{"formula": "CoPd3Sn4", "sg": "P-3m1", "case": "on the lattice of CoCu3Sn4", "xc": "MACE-MPA-0 (machine-learned potential)", "GH [GPa]": 38.97, "modulus of elasticity (Hill average) [GPa]": 107.5, "elastic stiffness constant C11 [GPa]": 170.1, "elastic stiffness constant C12 [GPa]": 129.6, "elastic stiffness constant C13 [GPa]": 114.0, "elastic stiffness constant C33 [GPa]": 316.1}